Computed values

binary-encounter-Bethe (BEB) theory on Hartree-Fock orbitals with an ωB97M-V threshold gives gaseous GeBrI3 (name: bromotriiodogermane) (remark: not checked against measurements) a total electron-impact ionization cross section at 10 eV of 0.0749 Å², a total electron-impact ionization cross section at 12 eV of 1.60 Å², a total electron-impact ionization cross section at 15 eV of 5.67 Å², a total electron-impact ionization cross section at 20 eV of 11.5 Å², a total electron-impact ionization cross section at 30 eV of 17.9 Å² and a total electron-impact ionization cross section at 50 eV of 21.6 Å². transition-state theory on r2SCAN+rVV10 (no better than guessing on published processes) gives the initial uptake of HfCl4 after the inhibitor butanoic acid (100 Pa; a layer with a one-molecule gap in each cell wherever it stays) on clean W(110) compared with amorphous SiO$_2$ with an OH density of 4.1 nm⁻² (10 Pa precursor partial pressure) (remark: this method missed its lab check on sticking probabilities; first steps on ideal surfaces, not a film's selectivity; one patch of a glass that a learned potential made; the slab has a lower form; this approach missed its lab check on selectivity; uptake on SiO2 is rough; uptake on W(110) is rough) a log10 of the ratio of the uptake rate on W(110) to that on SiO$_2$ at 150 °C of 0.0, a log10 of the ratio of the uptake rate on W(110) to that on SiO$_2$ at 250 °C of 0.0 and a log10 of the ratio of the uptake rate on W(110) to that on SiO$_2$ at 350 °C of 0.0. PBE0-D3(BJ)/SMD//B3LYP-D4 with no outer waters predicts that the aqueous half-reaction [CrO3Cl2]²⁻ + H2O + 3 H⁺ + 3 e⁻ ⇌ [CrCl2(OH)3(H2O)]²⁻ (remark: the same calculation in ωB97M-V/SMD missed its lab check; the method's mean absolute error on like measurements is 0.38 V) has a standard-state reduction potential referenced to SHE of 1.23 V. scalar-relativistic MP2 gives an isolated system of one neutral iron atom and one neutral arsenic atom (different orbitals for different spins, lowest state found) (remark: unlike r2SCAN's) a 2M_S at R = 1.6 Å of 5. r2SCAN on r2SCAN+rVV10 geometries gives a C atom (in C9H24HfN3; bonded to 3 H and N; one of 3 alike) of the adsorbed product of the step Hf(NEtMe)4 → Hf(NEtMe)3* + NEtMe* on bare Si(100), with buckled dimers (p(2×2)) (coverage 0.85 per nm²) (remark: the product may have lower forms) an atoms-in-molecules (AIM) charge on C in the ground state of 0.35 e, a q$_{Bader}$(C) with the core hole (hole charge included) of -0.81 e, a ΔN$_{Bader}$ of the adsorbate (core-hole state minus ground state, overestimates charge transfer) of 0.21 and a difference between the highest and lowest initial-state C 1s shifts of like atoms of 0.14 eV. ωB97X-D3(BJ) gives gaseous AsMe2(iPr) (name: isopropyldimethylarsine) a minimum center–ligand bond length r(As–C) of 1.958 Å, a longest As(center)–C(ligand) distance of 1.972 Å, a smallest carbon–arsenic–carbon angle of 96 ° and a widest C–As–C angle of 98 °. BEEF-vdW on rev-vdW-DF2 geometries predicts that an ordered monolayer of the thiol C7H8S (R-SH → RS* + ½ H2, R = benzyl) on clean copper (111) surface (molecules packed at 5.21 per nm², 2 to a cell) (remark: not checked against measurements; without the metal adatoms that real thiolates bind) has an average reaction energy per adsorbate (uncoated surface and gas as reference, negative = favourable) of -0.63 eV. r2SCAN on r2SCAN+rVV10 geometries predicts that an N atom (in a molecule with no bond to the surface; bonded to 2 C and Sn; one of 3 alike) of intact adsorbed Sn(NMe2)4 on amorphous SiO$_2$ with a surface OH density of 4.1 nm⁻² (surface coverage 0.69 nm⁻²) (remark: one small patch, and a learned potential made the glass; the surface is metastable, as it has a lower form; at best metastable, as a reacted form is lower) has an atoms-in-molecules (AIM) charge on N in the ground state of -1.29 e, a q$_{Bader}$(N) with the core hole (hole charge included) of -1.18 e, a ΔN$_{Bader}$ of the adsorbate (core-hole state minus ground state, overestimates charge transfer) of 0.07 and a difference between the highest and lowest initial-state N 1s shifts of like atoms of 0.45 eV. r2SCAN meta-GGA predicts that a Ga atom (bonded to 6 O at 1.91 to 2.20 Å) in amorphous ternary oxide containing indium and gallium in a mole ratio of 1 to 5 (sample 2, generated by quenching, no defect introduced) (remark: such values missed their lab check; a learned potential made the glass) has a ⁷¹Ga QCC (C_Q) of 8.2 MHz and an asymmetry parameter of the nuclear quadrupole interaction of 0.23. ωB97M-V//ωB97X-D3(BJ) predicts that the gas-phase ion-pair formation e⁻ + SiH2Me → SiHMe⁺ + H⁻ + e⁻ (remark: not checked against measurements) has a thermodynamic threshold (T = 0 K) of 10.29 eV. HSE06 (relaxed in HSE06) gives interstitial H in a-InGaZnO$_4$ cooled at a rate of 3 K ps⁻¹ (sample #6, 168 atoms) (remark: a learned potential made the glass; not checked against measurements; the RPA puts such levels lower in energy) a conduction band minimum minus the (+1/-1) transition level from the lowest formation energy over sites in each charge state (only the hydride included for -1) of -1.02 eV and a thermodynamic (+1/-1) level measured downwards from the conduction band minimum, with the site optimized separately for each charge state of -0.67 eV. optB88-vdW//rev-vdW-DF2 predicts that a layer of adsorbed I atoms on Si/Ti-terminated C54 TiSi$_2$(131) (lattice parameters a < b < c) (supercell area of 1.11 nm²) (remark: not checked against measurements) has an integral formation energy per adsorbate at 0.9 nm⁻², referred to gaseous I2 of -2.14 eV, an integral formation energy per adsorbate at 1.8 nm⁻², referred to gaseous I2 of -2.13 eV, an integral formation energy per adsorbate at 2.7 nm⁻², referred to gaseous I2 of -2.12 eV, an integral formation energy per adsorbate at 3.6 nm⁻², referred to gaseous I2 of -2.04 eV, an integral formation energy per adsorbate at 4.5 nm⁻², referred to gaseous I2 of -2.00 eV and an integral formation energy per adsorbate at 5.4 nm⁻², referred to gaseous I2 of -1.97 eV. RPBE//r2SCAN+rVV10 predicts that the reaction PH3(g) + H* → PH2* + H2(g) (exchange with a surface group; the two bonds swap partners) at a surface Ge atom on H-covered Ge(110) (1.36 nm² cell) (remark: not checked against measurements) has an E$_a$ from the adsorbed state of 2.22 eV, an apparent activation energy (TS relative to the separated reactants) of 2.29 eV, an E$_a$,rev (from adsorbed products) of 2.29 eV and a maximum uphill energy along the full pathway through desorption, from any state to any later one of 2.29 eV. CCSD(T)//PBE0-D3(BJ) predicts that the gas-phase reaction CoCl(CO)4 → CoCl(CO)3 + CO (remark: a ground state's spin is unsure; a large T1 diagnostic) has a bond dissociation enthalpy, ΔH_298 of 53.0 kJ/mol. r2SCAN meta-GGA gives cobalt replacing aluminum at a Σ5 (310)[001] symmetrical tilt boundary in CsCl-structured NiAl (3.86 solute atoms/nm²) a nearest-neighbor Co-Al distance (shortest) of 2.36 Å, a nearest-neighbor Co-Ni distance (shortest) of 2.42 Å, a smallest distance between two Co atoms of 2.86 Å, a Co solute Bader net charge of -0.30 e, a Δδ$_n$ (normal expansion, relative to clean GB) of -0.09 Å and a local magnetic moment on the Co solute of 1.79 Bohr magnetons. HSE06 ΔSCF on r2SCAN+rVV10 geometries predicts that an F atom (bonded to Al of the surface) of reacted CF2 (split into CF (on Al and O) and F (on Al)) on bare α-Al2O3(0001) (coverage 0.73 per nm²) (remark: not checked against measurements; other products may be lower) has a F 1s XPS chemical shift referenced to the F atom bonded to C in the free CF$_2$ molecule of -5.86 eV. optB88-vdW//rev-vdW-DF2 gives dissociation of adsorbed Ru(CH$_3$NC(CH$_3$)NCH$_2$) into Ru* and CH$_3$NC(CH$_3$)NCH$_2$* on Ru(10$\bar{1}$5) (remark: the same calculation in rev-vdW-DF2 missed its lab check; the barrier may be too low, as DFT didn't follow the whole path) an activation barrier relative to the adsorbed reactant of 0.71 eV. ωB97M-V//ωB97X-D3(BJ) gives the dissociation of gaseous Ir(OAc)$_3$⁻ into Ir(OAc)$_2$⁻ and OAc (remark: not checked against measurements) a ΔE$_{diss}$(0 K) of 3.64 eV. PBEsol + non-self-consistent spin-orbit coupling predicts that a free-standing 0.23 nm thick (111) film of cubic Pt in Fm$\bar{3}$m, #225 (1 atom thick, at 300 K, current in the [1$\bar{2}$1] direction) (remark: not checked against measurements) has a Sharvin conductance per unit width of 6.41 G₀/nm, an area-normalized ballistic conductance of 2.20 ×10¹⁵ S/m², a ballistic conductance per unit area relative to bulk of 1.24 and a relative conductivity σ/σ$_{bulk}$ (constant-τ approximation, same τ for both) of 1.16. r2SCAN+rVV10 predicts that tetragonal (P42/nmc) HfO2 with Y on 6.25% of the cation sites and Ta on 6.25% of the cation sites (clamped to the polar phase's (001) plane at -2% biaxial strain, in its own lowest orientation, one quasi-random Hf28Y2Ta2O64 cell) (remark: the tetragonal cell is distorted, and is tetragonal only on average) has an effective coordination number of yttrium of 7.6, an average bond length of Y of 2.293 Å, an effective coordination number of hafnium of 6.4, an average bond length of Hf of 2.116 Å, an effective coordination number of tantalum of 4.8 and an average bond length of Ta of 1.936 Å. r2SCAN meta-GGA gives the 30° Shockley partial in cubic SiC in F$\bar{4}$3m, #216 (Burgers vector 1/6⟨112⟩, line along ⟨110⟩, glide plane (111), core structure: glide set, with its core atoms paired along the line, dipole array with cores 15 Å apart) (remark: not checked against measurements) a d$_{min}$(Si-C) at the C core of 1.81 Å, a max. Si-C bond length, C core of 1.98 Å and a d(C-C) at the C core of 1.74 Å. ωB97M-V//PBE0-D3(BJ) predicts that the gas-phase reaction Ti(C5Me5)H3 → Ti(C5Me5)H2 + H (remark: not checked against measurements; a structure keeps a stray imaginary mode) has a bond dissociation enthalpy, ΔH_298 of 237.1 kJ/mol, a Gibbs free energy of reaction at 298 K and 1 bar of 190 kJ/mol, a Gibbs free energy of reaction at 500 K and 1 bar of 159 kJ/mol and a Gibbs free energy of reaction at 700 K and 1 bar of 127 kJ/mol. rev-vdW-DF2 predicts that BCl$_3$ on an initially clean (110) surface of RuAl (molecular adsorption, coverage 1.00 nm⁻²) (remark: the same calculation in r2SCAN+rVV10 missed its lab check; at best metastable, as a reacted form is lower in r2SCAN+rVV10) has an E$_{ad}$ (negative values indicate attraction to the surface) of -0.71 eV. HSE06 hybrid DFT gives a substitutional Li impurity at the Hf site (Li$_{\mathrm{Hf}}$) in monoclinic HfO$_2$ in P2$_1$/c, #14 (total magnetization (μB): 2 for q = +1, 1 for q = 0) (remark: the same atoms are lower as another defect; the host also self-traps holes; from an extrapolated curve; such barriers missed their lab check, and real ones can be far lower) a classical hole capture barrier at charge 0 from the configuration coordinate diagram of 0.10 eV and a nonradiative hole capture barrier in the Marcus approximation, charge state 0 before capture of 0.11 eV.